Within r2SCAN meta-GGA, iron oxide (Fe5O8) in P4332 is found to have a calculated density of 4.79 g/cm^3, a decomposition energy (negative if stable) of 35 meV atom⁻¹, a cohesion energy of 5.13 eV atom⁻¹ and a D(E_F) of 0.27 per eV per atom.

Within r2SCAN meta-GGA, a (11-1)-oriented Zn2IBr5 surface in C2 is found to have a surface energy per unit area of 0.15 J/m².

Within r2SCAN meta-GGA, zirconium titanium nitride (ZrTi3N3) in Cm is found to have a calculated density of 5.65 g/cm^3 and a D(E_F) of 0.457 per eV per atom.

Within r2SCAN meta-GGA, Ca6Sn2NCl in Fm-3m is found to have a calculated density of 3.37 g/cm^3, a decomposition energy (negative if stable) of 11 meV atom⁻¹ and a cohesion energy of 3.69 eV atom⁻¹.

Within r2SCAN, from the Fermi surface, hafnium zirconium carbide (Hf14Zr2C9) in R-3m is found to have a directionally averaged Drude plasma energy of 1.95 eV.

SrIn2As2 in P63/mmc was studied in r2SCAN meta-GGA, where its elastic shear modulus equals 33 GPa and its Young's modulus equals 81 GPa.

Within r2SCAN meta-GGA, Y3S3Cl in Pm-3m is found to have a K_0 of 83 GPa.

The (201) facet of iron aluminum nitride (FeAlN2) in P-4m2 was studied in r2SCAN meta-GGA (remark: may be polar), where its surface energy per unit area equals 2.15 J/m².